Simulation summary

| Crystal | Case | Method | Remark | Result |
|---|---|---|---|---|
| amorphous HfO$_2$ surface bearing 6.7 OH groups per nm² | reaction [C2H5O]* + Hf(NEtMe)4 → NEtMe* + [C2H5O]Hf(NEtMe)3 (Hf(NEtMe)4 = tetrakis(ethylmethylamido)hafnium) at a full inhibitor layer of ethanol (bound by EtOH + OH* → C2H5O* + H2O; 5.9 per nm²), less one molecule per cell,, simulation cell cross-section 1.19 nm² | optB88-vdW//r²SCAN+rVV10 | not checked against measurements; crowded by its periodic images; from a constrained structure, not a true saddle; one patch of a glass that a learned potential made | E$_{TS}$ − E$_{IS}$, with the adsorbed state as initial state (IS) 2.13 eV |
| clean TiN(100) surface | reaction Mo(CO)6 → Mo(CO)5* + CO*, simulation cell cross-section 1.16 nm² | RPBE//r²SCAN+rVV10 | r2SCAN+rVV10 missed its lab check on barriers; a higher saddle may lie on the way; an unconfirmed saddle | E$_{TS}$ − E$_{IS}$, with the adsorbed state as initial state (IS) 0.46 eV; apparent activation energy relative to the separated reactants 1.27 eV |